Task: estimate the r²SCAN-L result for ordered Ag2Al0.5Ga0.5 [P321, No. 150] (remark: doubtful: it includes the strain energy of another functional's geometry).
Answer: energy of mixing from Ag2Al and Ag2Ga in the P-62m structure 2.214 meV/atom